First-principles data

amorphous SiO$_{2}$ with 4.1 × 10¹⁴ OH groups/cm², reaction O-H* + O-La(C5H5)2* → (O)2La(C5H5)* + CpH (later ligand exchange; following O-H* + LaCp3 → O-La(C5H5)2* + CpH; the grafted La is bonded to one O and two OH of the surface), 1.45 nm² cell by rev-vdW-DF2//r²SCAN+rVV10 (remark: r2SCAN+rVV10 missed its lab check on barriers; a higher saddle may lie on the way; one patch of a glass that a learned potential made) => reaction barrier 0.77 eV, backward activation energy from the adsorbed product complex 0.82 eV, effective barrier with desorption included (largest climb from any state to a later one along the reaction path) 0.78 eV